First-principles data

Formula	Symmetry	Method	Cell volume per atom [Å³ per atom]
Al4NAs2P	R3m	r²SCAN+SOC	18.9